Simulation summary

At the PET-OMAD-S (machine-learned potential) level, GaAlN2 [P3m1] shows a mean atomic volume of 10.9 Å^3/atom.